Simulation summary

formula & symmetry & system & functional & remark & result & observed \\
\hline
Na$_2$AuPO$_4$ & I$\bar{4}$2m & - & PBEsol & doubtful & ⟨ε$_∞$⟩ 3.801; zero-frequency electronic refractive index (directional average) 1.950 & - \\
chalcopyrite AgAlSe$_2$ & I$\bar{4}$2d & - & SOGGA11 & - & ⟨ε$_∞$⟩ 6.854; zero-frequency electronic refractive index (directional average) 2.618 & refractive index 2.47 (chalcopyrite) \\
CsRbHBr & R3m & - & r²SCAN & - & ⟨ε$_∞$⟩ 2.578; zero-frequency electronic refractive index (directional average) 1.606; birefringence (n$_e$ − n$_o$) 0.009 & - \\
Mg$_3$ZnS$_2$SeTe & Pm & - & PBEsol & - & ⟨ε$_∞$⟩ 5.288; zero-frequency electronic refractive index (directional average) 2.300 & - \\
RbKAuBi & Ama2 & - & PBEsol & doubtful & ⟨ε$_∞$⟩ 8.939; zero-frequency electronic refractive index (directional average) 2.990 & - \\
K2AgRhF6 & Fm-3m & - & r²SCAN & - & ⟨ε$_∞$⟩ 3.161; zero-frequency electronic refractive index (directional average) 1.778; birefringence (n$_e$ − n$_o$) 0.000 & - \\
ordered ZnS$_{0.4}$Te$_{0.6}$ & I$\bar{4}$m2 & - & PBEsol & doubtful & ⟨ε$_∞$⟩ 8.111; zero-frequency electronic refractive index (directional average) 2.848 & - \\
In$_2$HfBr$_2$I$_4$ & C2/m & - & PBEsol & - & ⟨ε$_∞$⟩ 6.228; zero-frequency electronic refractive index (directional average) 2.496 & - \\
Cu$_2$SiS$_2$Te & Imm2 & at 12 GPa & PBEsol & doubtful & ⟨ε$_∞$⟩ 10.63; zero-frequency electronic refractive index (directional average) 3.260 & - \\
CaWSe2O2 & I41 & - & r²SCAN & doubtful & ⟨ε$_∞$⟩ 9.150; zero-frequency electronic refractive index (directional average) 3.025 & - \\
ZnSiN$_2$ & R3m & - & HLE16 & doubtful & ⟨ε$_∞$⟩ 4.762; zero-frequency electronic refractive index (directional average) 2.182 & ZnSiN2 (Pna21): refractive index 2.18 (film, at 676.4 nm, in the basal plane, TM guided mode, assumed to be n_y) \\
CuNbO$_3$ & C2/m & +3% biaxial strain in (100), no Poisson relaxation & PBEsol & doubtful & ⟨ε$_∞$⟩ 6.236; zero-frequency electronic refractive index (directional average) 2.497 & - \\
HfTi3Si2C6 & P3m1 & -0.75% biaxial strain in the (0001) plane & r²SCAN & doubtful & ⟨ε$_∞$⟩ 13.82; zero-frequency electronic refractive index (directional average) 3.717 & - \\
LiRhSe$_2$ & R3m & - & PBEsol & doubtful & ⟨ε$_∞$⟩ 13.84; zero-frequency electronic refractive index (directional average) 3.720 & - \\
BaSrI$_2$Cl$_2$ & R3m & - & r2SCAN+D3(BJ)-ATM & - & ⟨ε$_∞$⟩ 3.174; zero-frequency electronic refractive index (directional average) 1.782; birefringence (n$_e$ − n$_o$) -0.004 & - \\
Ca$_3$ZnO$_4$ & Cmmm & - & r2SCAN+D4 & - & ⟨ε$_∞$⟩ 3.868; zero-frequency electronic refractive index (directional average) 1.967 & - \\